Ta5VCN5 [#156] was studied in SevenNet-0 (machine-learned potential), where its elastic constant C44 equals 72.76 GPa, its Poisson's ratio (Hill average) equals 0.335, its longitudinal speed of sound in a polycrystal equals 5.924 km/s, its transverse speed of sound in a polycrystal equals 2.953 km/s and its elastic Debye temperature equals 445.9 K. Within DFT (r2SCAN), Ba2CaAl2As4 [#12] is found to have a lattice constant a of 16.03 Å, a lattice constant b of 4.146 Å, a lattice constant c of 7.812 Å, a density of 4.545 g/cm³, a mean distance to the nearest neighbour of 2.700 Å and a β of the conventional cell of 109.8 °. Within MACE-MPA-0 (machine-learned potential), Mn5Fe3N2 [#139] is found to have a shear modulus (Hill average) of 88.76 GPa, a Young's modulus (Hill average) of 223.8 GPa, a highest zone-centre vibration of the computed cell of 604.3 cm⁻¹, an energy of mixing from Mn4N and Fe4N in the Pm-3m structure of 17.39 meV/atom, a Poisson's ratio (Hill average) of 0.260 and a longitudinal speed of sound in a polycrystal of 6.031 km/s. Within PBEsol+SOC, BaCoIrAs2 [#22] (remark: doubtful: it includes the strain energy of another functional's geometry) is found to have an energy of mixing from BaIr2As2 and BaCo2As2 in the I4/mmm structure of 10.96 meV/atom. ZnSiN2 [R-3m] (+0.8% uniaxial strain along [0001]) was studied in PBEsol+D3(BJ), where its electron effective mass equals 0.45 electron masses. Within DFT-LDA, KFeI4 [P-4] is found to have a hole mass (harmonic mean over directions) of 1.483 m_e and a largest spin moment on one atom of 3.377 μB. Within PET-OMat-S (machine-learned potential), NbMoGe2 [Imm2] is found to have a shear modulus (Hill average) of 53.57 GPa, a Young's modulus (Hill average) of 143.6 GPa, a Poisson's ratio (Hill average) of 0.341, a longitudinal speed of sound in a polycrystal of 5.239 km/s, a transverse speed of sound in a polycrystal of 2.576 km/s and an elastic Debye temperature of 333.7 K. Within hybrid DFT (HSE06), ScTiPd4Al2 [#123] is found to have a bulk modulus of 152 GPa.